## ordered Na<sub>0.5</sub>Li<sub>0.5</sub>Ta<sub>0.5</sub>Nb<sub>0.5</sub>O<sub>3</sub> (R3), SL with (m, n) = (1, 1)
r2SCAN meta-GGA results
volume: 11.3 Å³/atom

## ordered Cd<sub>0.5</sub>Hg<sub>0.5</sub>Se<sub>0.25</sub>S<sub>0.25</sub>Te<sub>0.5</sub> (Pmm2), SL with (m, n) = (2, 2)
DFT (PBEsol) results
volume: 30.5 Å³/atom

## NaAgSe (P4/nmm), SL with (m, n) = (1, 1)
r2SCAN meta-GGA results
volume: 23.3 Å³/atom

## ordered W<sub>0.5</sub>Mo<sub>0.5</sub>SeS (P-6m2), SL with (m, n) = (2, 2)
SevenNet-0+D3(BJ) (machine-learned potential) results
volume: 18.6 Å³/atom